We ran r2SCAN on a (101̄0) slab of YbNiAl [P6̄2m] (11.4 Å film) and found that its WF is 2.87 eV.
When Ba₄PtPdBr₂ [P2/m] is calculated with N12, the electronic density of states near the Fermi level (within about 0.4 eV) is 0.526 states/eV per atom.
We ran r2SCAN on ZrNbBi [Fmmm] and found that its mean atomic volume is 22.5 Å³/atom.
When a (110) slab of L21 TiMn₂Al (10.4 Å film) is calculated with PBEsol+DMFT, the largest lasting magnetic moment of any d shell in the paramagnetic regime is 2.848 Bohr magnetons and the maximum equal-time d-shell moment is 3.185 Bohr magnetons.
When Ru₄NiAl₅ [P4/mmm] is calculated with MACE-MPA-0 (machine-learned potential), the VRH shear modulus G is 113.0 GPa, the polycrystalline Young's modulus (Hill) is 281.4 GPa, the elastic tensor component C11 is 336.0 GPa, the elastic tensor component C12 is 113.5 GPa, the elastic tensor component C13 is 104.6 GPa and the elastic tensor component C33 is 339.9 GPa.
When a neutral magnesium antisite on the manganese site in Li₂MgMnF₆ [R3] (40-atom cell) is calculated with LMBJ, the total spin moment per cell is 15 Bohr magnetons and the maximum atom-resolved spin moment is 4.706 Bohr magnetons.
We ran r2SCAN on a platinum dopant on an iridium site in UIrSi₃ [I4mm] (1 in 5) and found that its electronic density of states near the Fermi level (within about 0.4 eV) is 0.562 states/eV per atom, its DOS spin polarization near E_F is 48.58 %, its total spin moment per cell is 13.54 Bohr magnetons and its maximum atom-resolved spin moment is 2.413 Bohr magnetons.
We ran HSE06 on a copper dopant on a zinc site in ordered Cd₀.₅Zn₀.₅Se₀.₅Te₀.₅ [Pmn2₁] (1 in 8) and found that its calculated maximum bandgap in the neighbourhood of the Fermi energy is 1.234 eV and its calculated energy separation between the highest filled and lowest empty states is 0.000 eV.